r²SCAN+rVV10 gives the band of the antisymmetric Si-C stretch of CH3 bonded to Si (mixed with the motion of the slab's own bonds; rock of CH3 bonded to Si; 2 modes per cell) at the reacting site before the step O-SiMe3* + SiCl4 → O-SiCl3* + SiMe3Cl (earlier: SiMe3(NMe2) binds at O-H and loses NMe2 as HNMe2) on hydroxylated α-cristobalite SiO₂(101) (single silanols, 4.9 OH/nm²) (1.6 nm² per periodic cell) (remark: such values missed their lab check in r2SCAN+rVV10; less sure, as it couples to atoms that were held) a position of the band's lowest-lying mode in the harmonic approximation of 688 cm-1 and a ν̃_harm of the band's highest-wavenumber component of 692 cm-1.